Computed values

compound	symmetry	case	theory	remark	result	measured
Ni	Fm-3m	(110) surface, 12.2 Å film	PET-OMat-S (machine-learned potential)	-	surface energy 2.45 J/m²	Ni (Fm-3m): mean surface energy 2.28 J/m²
monoclinic Mn2PtPd2Co4	C2/m, No. 12	-	r2SCAN meta-GGA	doubtful: it includes the strain energy of another functional's geometry	energy of mixing from Co4Pd3Mn2 and Co4Pt3Mn2 in the C2/m structure -2.739 meV/atom	-
tetragonal In7Sr2Ge	P-4m2, No. 115	neutral vacant indium site (Va_In) (site 3 of 5), periodic cell with 30 atoms	HSE06 hybrid DFT	-	density of states within about 0.4 eV of the Fermi level 0.340 states/eV per atom	-
tetragonal Bi4Sc3ZrCd4	I-42m, No. 121	-	vdW-DF-cx	-	density of states within about 0.4 eV of the Fermi level 0.581 states/eV per atom	-